First-principles data

| Crystal | Symmetry | Case | Functional | Result |
|---|---|---|---|---|
| AlGe3Ir4Sr2 | P-4m2 | - | r2SCAN+SOC | density of states within about 0.4 eV of the Fermi level 0.420 states/eV per atom |
| gamma2-Mn5Al8 | R3m | - | r2SCAN+rVV10 | density of states within about 0.4 eV of the Fermi level 0.476 states/eV per atom; spin polarisation near the Fermi level -23.83 %; largest spin moment on one atom 3.363 μB |
| B2Mo5P | Fmmm | - | DFT (LDA) | density of states within about 0.4 eV of the Fermi level 0.647 states/eV per atom |
| Al2Rh | Fm-3m | - | vdW-DF-cx | density of states within about 0.4 eV of the Fermi level 0.450 states/eV per atom |
| Ca2NSrZn | Pmmm | O_N center, sublattice concentration 1/6 | DFT-PBEsol | density of states within about 0.4 eV of the Fermi level 0.683 states/eV per atom |
| Mo3Ta2W3 | Pmm2 | neutral V_Ta center (next to 4 Mo, 4 Ta and 6 W), supercell size: 32 atoms | HSE03 | density of states within about 0.4 eV of the Fermi level 0.483 states/eV per atom |
| CHfTeZr | P-3m1 | - | DFT-HSE06 | density of states within about 0.4 eV of the Fermi level 0.214 states/eV per atom |
| BiSc5Te4 | C2/m | - | DFT-PBEsol | density of states within about 0.4 eV of the Fermi level 0.689 states/eV per atom |